LAK on r²SCAN geometries predicts that an O atom (bonded to 1 In, 1 Ga and 2 Zn; 3.95 Å from the defect) at an O vacancy holding one H (charge +1; as H on metal; the missing O was bonded to 1 In, 1 Ga and 2 Zn; nearest metals Ga at 1.9 Å, Zn at 2.3 Å, Zn at 2.4 Å, In at 2.5 Å and Zn at 3.2 Å) in a-InGaZnO4 (remark: such values missed their lab check; a learned potential made the glass; the sign means little, as η is near 1) has a C_Q (e²qQ/h) of ¹⁷O of 2.98 MHz.

HSE06 on r²SCAN geometries predicts that an O atom (bonded to 2 In and 2 Ga; 3.76 Å from the defect) at interstitial H (charge -1; as H on metal; nearest metals In at 1.8 Å, In at 2.2 Å, Ga at 2.3 Å, In at 2.6 Å and Ga at 3.5 Å) in amorphous In-Ga-O with In:Ga = 2:1 (remark: such values missed their lab check; a learned potential made the glass; usually not the lowest form at this charge; the sign means little, as η is near 1) has a C_Q (e²qQ/h) of ¹⁷O of 3.37 MHz.

r²SCAN with semicore states gives an O atom (bonded to 3 Ga at 1.81 to 1.95 Å) in amorphous In-Ga-O with In:Ga = 1:5 (no defects, quench #2) (remark: such values missed their lab check; a learned potential made the glass) a C_Q (e²qQ/h) of ¹⁷O of 6.22 MHz.

HSE06 on r²SCAN geometries predicts that an O atom (bonded to 3 Ga; 2.69 Å from the defect) at an O vacancy holding two H (charge 0; as two H on metals; the missing O was bonded to 3 Ga; nearest metals Ga at 1.8 Å, Ga at 1.8 Å, Ga at 2.5 Å, Ga at 3.1 Å and Ga at 3.5 Å) in a-Ga2O3 (remark: such values missed their lab check; a learned potential made the glass) has a C_Q (e²qQ/h) of ¹⁷O of 5.40 MHz.